According to rev-vdW-DF2, a two-dimensional (2D) nanosheet of molybdenum disulfide (MoS₂) (parallel bilayer, S-on-S stacking) has an electron affinity χ of 4.38 eV.
At the LDA level, a two-dimensional (2D) nanosheet of tungsten disulfide (WS₂) (bilayer, 0° twist, S atop W) (remark: doubtful) shows an electron affinity χ of 4.16 eV.
At the vdW-DF-cx level, a two-dimensional (2D) nanosheet of LuTlPI (bilayer, 180° twist, Tl on top of I) (remark: doubtful) shows an electron affinity χ of 4.03 eV.
According to HSE06@PBE, a two-dimensional (2D) nanosheet of SiSSe (bilayer, 180° twist, Se on top of Se) (remark: doubtful) has an electron affinity χ of 5.23 eV.
At the r2SCAN+D3(BJ) level, a two-dimensional (2D) nanosheet of Bi₂SeTe₂ (parallel bilayer, Te-on-Te stacking) (remark: doubtful) shows an electron affinity χ of 5.15 eV.
At the PBE0@PBE level, a two-dimensional (2D) nanosheet of HfSSe (bilayer, 0° twist, S atop Hf) (remark: doubtful) shows an electron affinity χ of 4.54 eV.
According to PBE+D3(BJ), a sheet of MoSe2 (two layers, turned 180°, Se over Se) has an electron affinity χ of 3.87 eV.
According to HSE03, a two-dimensional (2D) nanosheet of SnSSe (parallel bilayer, S-on-S stacking) (remark: doubtful) has an electron affinity χ of 4.96 eV.
At the PBE+D3(BJ) level, a two-dimensional (2D) nanosheet of MnBi₂Te₄ (parallel bilayer, Te-on-Te stacking) shows an electron affinity χ of 4.07 eV.
According to PBE+D3, a two-dimensional (2D) nanosheet of BiSbSeTe₂ (bilayer, 180° twist, Te on top of Se) (remark: doubtful) has an electron affinity χ of 5.65 eV.
According to r²SCAN, a two-dimensional (2D) nanosheet of Zn₂PBr (bilayer, 180° twist, Br on top of P) (remark: doubtful) has an electron affinity χ of 3.97 eV.
At the LDA level, a two-dimensional (2D) nanosheet of SnBiSbS₄ (parallel bilayer, S-on-S stacking) (remark: doubtful) shows an electron affinity χ of 5.45 eV.